Crystal & Symmetry & Functional & Hill shear modulus [GPa] & E$_{VRH}$ [GPa] & Elastic tensor component C$_{11}$ [GPa] & Elastic tensor component C$_{12}$ [GPa] & Elastic tensor component C$_{13}$ [GPa] & Elastic tensor component C$_{33}$ [GPa] \\
\hline
Sc$_{4}$IrPd$_{3}$ intermetallic & P4/mmm & MACE-MPA-0 (machine-learned potential) & 39.47 & 106.1 & 157.1 & 91.47 & 96.99 & 140.2 \\
AuInSe$_{2}$ (gold indium selenide) & R$\bar{3}$m & PET-OMat-S (machine-learned potential) & 9.58 & 26.79 & 49.95 & 24.34 & 36.41 & 166.4 \\